Crystal  Symmetry  Case  experiment  Functional  Remark  Result
Zr2Ta3  R-3m  (0001) surface, 9.8 Å film  -  RPBE  -  N(E) within ~0.2 eV of EF 1.457 states/eV per atom
ordered In0.5Al0.5N  Cm  -  -  r²SCAN  -  lattice parameter a 12.19 Å; cell length b 3.306 Å; lattice parameter c 7.921 Å
Cd2Th  P6/mmm  -  -  r²SCAN+SOC  doubtful: it includes the strain energy of another functional's geometry  E_form -0.21 eV/atom
(010)-oriented ordered Mg0.25Cd0.5Zn0.25S surface  Cm  4.0 Å thin film  -  PBEsol+D3  -  ionization potential (IP) 6.40 eV
Al2LaO6Y  R32  Si dopant on an Al site (SiAl), on 1 of 8 sublattice sites  -  r²SCAN  doubtful  net spin magnetization integrated over the cell 0.407 μB; highest spin magnetic moment among all atomic sites 0.023 μB
Al6As3P2Sb  Cm  -  -  PET-OMat-S+D3(BJ) (machine-learned potential)  -  isotropic shear modulus μ (Hill approximation) 38.40 GPa; Young's modulus E in the Hill approximation 98.13 GPa; νH 0.278; Vickers hardness predicted by an empirical model 5.799 GPa; polycrystalline P-wave velocity 6.005 km s⁻¹; polycrystalline transverse sound velocity 3.332 km s⁻¹
CSi5  C2/m  As dopant on a C site (AsC), on 1 of 6 sublattice sites  -  LDA  doubtful: it includes the strain energy of another functional's geometry  substitutional energy -0.70 eV
Ti2CN  R-3m  (10-10) surface, 4.3 Å film  -  GGA-PBE  -  work function 3.98 eV
HfTi3Si2Ge2  Pm  -  -  PET-OMat-S (machine-learned potential)  -  E_form -0.67 eV/atom
ordered Ga0.25In0.75Sb  Amm2  -  -  GGA-PBEsol  -  lattice parameter a 4.540 Å; cell length b 9.090 Å; lattice parameter c 12.84 Å
aluminum tantalate  I41md  -  AlTaO4 (alumotantite, Pbcn): density = 7.47 g/cm³  GGA-PBEsol  -  crystal density 7.282 g/cm³; mean NN distance 1.908 Å; lattice parameter a 6.474 Å; lattice parameter c 5.917 Å; average distance from Al to its 6 nearest neighbors 1.930 Å
Heusler Co2MnSi  Fm-3m  (110) surface, 3.9 Å film  -  MACE-MPA-0 (machine-learned potential)  -  surface energy 1.82 J/m^2
Hg2MgSe6Zn3  P1  -  -  MACE-MPA-0 (machine-learned potential)  -  cell volume per atom 26.5 A^3/atom
C2O6Si  C222  -  -  MACE-MPA-0 (machine-learned potential)  -  E_form -1.50 eV/atom
β-cristobalite silica  I-42d  -  SiO2 (quartz, P3121): band gap = 9.0 eV (approximate)  vdW-DF-cx  -  calculated band gap Eg 5.84 eV
LuYCo4  F-43m  neutral Y vacancy, 24-atom cell  -  GGA-PBE  -  average outward breathing displacement of the defect's nearest neighbours -0.063 Å; displacement d_max of the most displaced host atom 0.583 Å
AgKS4Sb2  C2  -  -  MACE-MPA-0 (machine-learned potential)  -  highest zone-center phonon frequency of the computed cell 318.9 cm⁻¹
Ba2SrTi3O9  Amm2  neutral Ti vacancy (site 1 of 3), 30-atom cell  -  GGA-PBEsol  -  net spin magnetization integrated over the cell 4 μB; highest spin magnetic moment among all atomic sites 0.370 μB
Ti2InC  P63/mmc  Ag substituting for In, 12.5% Ag  -  GGA-PBEsol  -  N(E) within ~0.4 eV of EF 0.456 states/eV per atom
(100)-oriented t-zirconia surface  -  3.6 Å thin film  -  GGA-PBEsol  -  ionization potential (IP) 6.28 eV
InScAl2O6  P21/c  (010) surface, 7.7 Å film  -  HSE06  -  calculated minimum direct band gap 4.010 eV
WMoTe4  Cm  sheet, 1 layer  -  LDA  doubtful: it includes the strain energy of another functional's geometry  E_form -0.13 eV/atom
K4I3Cl  Pm-3m  -  -  PBE+SOC  doubtful: the cell and its end members may not have kept one structure  mixing enthalpy with respect to Fm-3m KI and Fm-3m KCl 33.55 meV/atom
WMoS3Se  P3m1  Ta substituting for W, 1 in 4  -  rev-vdW-DF2  -  lattice parameter a 3.228 Å; lattice parameter c 12.38 Å; average bond length at the dopant site (6 nearest neighbors) 2.451 Å; relative change in volume per atom 0.351 %